With GGA-PBEsol, we obtain for interstitial Al diffusion in hafnia in Pca21, orthorhombic (path: the lowest for long-range travel along one line, charge +1) (remark: not checked against measurements) a lowest principal value of the migration dipole tensor, P_saddle − ⟨P_ground⟩ with the ground state averaged over its orientations (positive when it dilates the lattice) of -5.9 eV, a ΔP2 (ΔP1 ≤ ΔP2 ≤ ΔP3), principal values of the saddle-point elastic dipole minus the orientation-averaged ground-state dipole, positive = expansive of 2.4 eV and a largest eigenvalue of ΔPij = Pij(saddle) − ⟨Pij(ground state)⟩ averaged over orientations (positive for lattice expansion) of 11.8 eV.

With LDA on r²SCAN+rVV10 geometries, we obtain for a tetragonal PbTiO3(001) thin film (space group P4mm) with platinum (001) top and bottom electrodes shorted together (9 cation planes thick, ending in TiO2, fcc Pt strained to fit the film, abrupt single-domain model) (remark: not checked against measurements; the film is so thin that its interfaces distort its middle; a band edge is near the Fermi level in r2SCAN+rVV10, so carriers may spill into the film) a through-thickness electric field in the film (positive along P, negative against it) of -3.7 MV/cm.

Calculations on polar orthorhombic (Pca21) ZrO2 with Nb on 3.12% of the cation sites and N on 1.56% of the anion sites (at zero stress, single quasirandom Zr31NbO63N supercell without domain walls, tensor axes: 1 long axis, 3 along P (P = 0 in fluorite)) with DFT-LDA (remark: not checked against measurements) yield a stiffness tensor element c11 of 402 GPa, a stiffness tensor element c22 of 394 GPa, a stiffness tensor element c33 of 378 GPa, a stiffness tensor element c23 of 134 GPa, a stiffness tensor element c13 of 128 GPa and a stiffness tensor element c12 of 164 GPa.

With r²SCAN, we obtain for the triple Shockley fault with the (5,3) stacking sequence in Zhdanov's notation on (0001) in silicon carbide in P63mc, hexagonal (4H polytype, Zhdanov symbol read towards the Si-terminated face, fault-fault separation of 60 Å) (remark: not checked against measurements) a computed bandgap narrowing of 0.562 eV, a valence band maximum relative to that of the perfect crystal of 0.039 eV and a conduction-band-edge shift with respect to the defect-free crystal, ΔE_CBM of -0.523 eV.

With HSE06 ΔSCF on r²SCAN+rVV10 geometries, we obtain for a C atom (in C4H12NSi; bonded to 3 H and Si; one of 2 alike) of the adsorbed product of the step O-H* + SiMe2(NMe2)2 → O-SiMe2(NMe2)* + HNMe2 on amorphous SiO2 surface at a coverage of 4.1 OH per nm² (adsorbate coverage of 0.69 per nm²) (remark: not checked against measurements; one small patch, and a learned potential made the glass; the surface is metastable, as it has a lower form; the product may have lower forms) a C 1s photoemission peak shift on the binding-energy scale, taking C coordinated to 3 H and one Si in vapor-phase SiMe2(NMe2)2 as zero of 0.41 eV.

With r²SCAN + Landauer transport, we obtain for the (031) twin boundary in C54 TiSi2 (with a the shortest axis and c the longest) (remark: this method missed its lab check on pure metals' clean boundaries) a resistance-area product of 1.57 fΩ m², an average reflection probability R of 48.9 % and a Landauer conductance per unit cross-sectional area of 0.3117 ×10¹⁵ S/m².

Calculations on interstitial H at the coincidence interface of tetragonal MoSi2(110) with TiN(001) (1 solute per 1.06 nm², 6:12 surface unit cell match, twist angle 1.7°, TiN strain 2.7% and -3.8%) with r²SCAN (remark: not checked against measurements; an idealized interface, with no sites tried inside the TiN) yield a ΔE_seg for the preferred segregation site, vs an interstitial site in bulk MoSi2 (<0 = bound) of -1.09 eV.

With r²SCAN with spin–orbit coupling, we obtain for CaMgPb in Pnma, orthorhombic (after r2SCAN structural relaxation, unit cell with b < a < c) (remark: its Fermi surface is small, so slight doping could change this greatly) a Sharvin conductance per unit area through the (111) plane of 0.0478 ×10¹⁵ S/m².

Calculations on (Ca, Mo)-codoped t-HfO2 (P42/nmc) with dopants on 6.25% and 6.25% of cation sites, respectively (stress-free, Hf28Ca2Mo2O64 SQS supercell, one configuration) with HSE (remark: not checked against measurements; the tetragonal cell is distorted, and is tetragonal only on average) yield a computed band gap (counting any defect levels) of 3.78 eV.

Calculations on a two-atom system of uncharged Ti and W in free space (lowest electronic state found, head-on collision, vs. center-of-mass energy) with scalar-relativistic LDA (remark: not checked against measurements) yield a minimum approach distance at an energy of 300 eV of 0.833 Å, a minimum approach distance at an energy of 1000 eV of 0.620 Å and a minimum approach distance at an energy of 3000 eV of 0.4444 Å.

Calculations on HCl* dissociation into Cl* and H* on F-precovered, Si-terminated tetragonal MoSi2(112) (9.7 F/nm²) (surface cell area 1.24 nm²) with harmonic transition-state theory on rev-vdW-DF2 (remark: this method missed its lab check on clean surfaces' barriers; the surface itself rearranges; may include a further rebuilding of the surface) yield a log10 of the rate constant of the forward reaction in s⁻¹ at 200 °C of 6.7, a log10 of the rate constant of the forward reaction in s⁻¹ at 300 °C of 7.5 and a log10 of the rate constant of the forward reaction in s⁻¹ at 400 °C of 8.2.

With r²SCAN-D4//ωB97X-D3(BJ), we obtain for the gas-phase ligand exchange Ni(CH2CHCH2)Cp + Al(CH3)3 → Ni(CH2CHCH2)(CH3) + Al(CH3)2Cp (remark: not checked against measurements) a ΔHr(T = 298 K) of 147.2 kJ mol⁻¹.

With r²SCAN, we obtain for the I2 stacking fault on (0001) in BN in P63mc a fault energy per unit area of -236 mJ/m² and an unrelaxed fault energy of -220 mJ/m².

With ωB97M-V/SMD//B3LYP-D4 with no outer waters, we obtain for aqueous [SbOCl2(OH)3]²⁻ (octahedral, singlet) a Sb partial atomic charge (IAO) of 2.13 e, an IAO charge per coordinated Cl (avg.) of -0.61 e, a mean IAO fragment charge per hydroxido ligand of -0.57 e, an IAO partial charge on the oxo oxygen of -1.20 e and an IAO charge on the most positive H of 0.390 e.

With ωB97M-V//ωB97X-D3(BJ), we obtain for the gas-phase dissociative ionization e⁻ + SiH3(OtBu) → SiH3 + OtBu⁺ (rearranged) + 2 e⁻ (remark: not checked against measurements) a thermodynamic threshold energy at 0 K of 10.58 eV.

Calculations on the reaction O-H* + MoO2Cl2 → O-MoO2Cl* + HCl at a full inhibitor layer of (dimethylamino)trimethylsilane (bound by SiMe3(NMe2) + H* → SiC3H9* + C2H7N; 2.5 per nm²), less one molecule per cell, on amorphous Si2N2O surface model with NH2, OH and NH groups at respective areal densities of 1.7, 3.4 and 3.4 nm⁻² (A = 1.18 nm², P = 10 Pa) with transition-state theory on HSE06-D3(BJ)//r²SCAN+rVV10 (remark: not checked against measurements; its edge-sharing tetrahedra may be unusually reactive; one patch of a glass that a learned potential made; the slab has a lower form; with estimated vibrations) yield a log10 of net reaction events per site per second at 250 °C, disregarding competing reactions of 4.2, a log10 of net reaction events per site per second at 400 °C, disregarding competing reactions of 3.7 and a log10 of net reaction events per site per second at 550 °C, disregarding competing reactions of 2.8.

Calculations on the gas-phase ion-pair formation e⁻ + Sb(iPr)Cl2 → SbCl2⁻ + iPr⁺ + e⁻ with PBE0-D3(BJ)//ωB97X-D3(BJ) (remark: not checked against measurements; a ground state's spin is unsure) yield a thermodynamic threshold energy at 0 K of 7.78 eV.

With B3LYP-D4/C-PCM, we obtain for the first intermediate in the aqueous cleavage of the Si-C bond of SiF3-CH3 (a cluster model of a low-k organosilicate) by HF2⁻ (4 further explicit waters, etchant at 1 mol/L, associative path; at this point: adduct) a Si-C bond distance (bond to the leaving group) of 1.856 Å.

With r²SCAN, we obtain for an O atom (neighbours Zn at 1.95 Å (which has 4 O), Zn at 2.02 Å (5 O), Zn at 2.11 Å (3 O), In at 2.36 Å (6 O); 3.53 Å from the defect) at an O vacancy holding one H (charge 0; as H on metal; the missing O was bonded to 1 Ga and 2 Zn; nearest metals Ga at 1.8 Å, Zn at 2.1 Å, Zn at 2.7 Å, Zn at 2.8 Å and Zn at 3.7 Å) in non-crystalline In–Ga–Zn oxide with [In]:[Ga]:[Zn] = 1:1:2 (remark: not checked against measurements; a learned potential made the glass; it may ionize in a larger cell; this form is never the stable one in HSE06) an A_iso(¹⁷O) of -100 MHz, a smallest-magnitude principal value of the ¹⁷O hyperfine tensor of -90.0 MHz, a ¹⁷O hyperfine principal value (intermediate in magnitude) of -90.0 MHz and a largest-magnitude principal value of the ¹⁷O hyperfine tensor of -119 MHz.

With r²SCAN, we obtain for niobium metal in Im-3m, cubic (shear plane (110), shear direction [1-11], remaining stresses zero) (remark: the structure may change to another form before the highest stress) a strain normal to the shear plane at 2.4% shear strain of -1.2 %, a strain normal to the shear plane at 3.5% shear strain of -1.3 %, a strain normal to the shear plane at 5.2% shear strain of -1.1 %, a strain normal to the shear plane at 7% shear strain of -0.6 %, a strain normal to the shear plane at 10.5% shear strain of -0.1 % and a strain normal to the shear plane at 14% shear strain of 0.4 %.

With r²SCAN, we obtain for an O atom (bonded to 1 In and 2 Zn at 1.88 to 2.07 Å) in amorphous InGaZnO4 (defect-free, quenched sample 5) (remark: such values missed their lab check; a learned potential made the glass) a ¹⁷O quadrupolar coupling constant C_Q of 2.75 MHz and an EFG asymmetry parameter η of 0.40.

With B2GP-PLYP-D3(BJ)//ωB97X-D3(BJ), we obtain for the gas-phase dissociative ionization e⁻ + Fe(PF3) → Fe + PF3⁺ + 2 e⁻ (remark: not checked against measurements; a ground state's spin is unsure) a thermodynamic threshold energy at 0 K of 11.34 eV.

Calculations on the aqueous half-reaction [Ru(CH3N5)(OH)(H2O)4]²⁺ + e⁻ ⇌ [Ru(CH2N5)(H2O)5]⁺ (ligand, in any protonation state: 5-aminotetrazolate) with r²SCAN-D4/SMD//B3LYP-D4 with no outer waters and a literature proton hydration energy (remark: the same calculation in ωB97M-V/SMD missed its lab check; the method's mean absolute error on like measurements is 0.26 V) yield a standard-state reduction potential referenced to SHE of -0.01 V.

With PBE0-D3(BJ)//ωB97X-D3(BJ), we obtain for the gas-phase dissociative ionization e⁻ + AlH3(thf) → AlH2(thf) + H⁺ + 2 e⁻ (thf: tetrahydrofuran) (remark: not checked against measurements) a thermodynamic threshold energy at 0 K of 17.12 eV.